Computed values

The (0001) surface of La2Pd6B (P-3m1) (15.9 Å film) was studied in r2SCAN, where its surface energy σ equals 0.91 J m-2. Within r2SCAN, Mo substituting for Pt in PtN2 (Pa-3) (1 in 16) (remark: doubtful: the moment doesn't fit the electron count, so bands are partly filled on this k-mesh) is found to have a theoretical maximum bandgap in the neighbourhood of the Fermi energy of 0.590 eV and a theoretical E$_{LUMO}$ − E$_{HOMO}$ of 0.000 eV. Within rMS-RPBEl, a neutral Ta-on-Fe antisite in InFe$_4$Ta (F-43m) (24-atom cell) is found to have a density of states within about 0.4 eV of the Fermi energy of 0.629 states/eV per atom, a spin polarization near E$_F$ of -2.53 %, a total spin moment per cell of 24.57 μ_B and a largest on-site spin moment of 2.043 μ_B. Within r2SCAN, a neutral vacant Ga site in GaAu$_2$Ti (P4/mmm) (32-atom cell) is found to have a density of states within about 0.4 eV of the Fermi energy of 0.516 states/eV per atom, a spin polarization near E$_F$ of 18.28 %, a total spin moment per cell of 8.617 μ_B and a largest on-site spin moment of 0.830 μ_B. IrLaCa$_2$Sr (P2/m) was studied in HSEsol, where its density of states within about 0.4 eV of the Fermi energy equals 0.609 states/eV per atom. SrMn2Ge2 (Fmmm) was studied in HSE03, where its total magnetic moment per atom equals 1.63 μB/atom. Within PBEsol, the (110) surface of lanthanum monoxide (I-43m) (10.5 Å film) is found to have a WF of 2.29 eV. ZrScPSe (R3m) was studied in r2SCAN+rVV10, where its cell volume per atom equals 19.5 Å³/atom.